HSE06 gives HInO2 in R3m an a-axis lattice constant of 3.322 Å, a unit cell dimension c of 13.99 Å, a density of 5.511 g/cc and an average nearest-neighbour interatomic distance of 1.431 Å. Experimentally, HInO2 (Pmn21) has a density of 6.25 g/cm³ (X-ray density).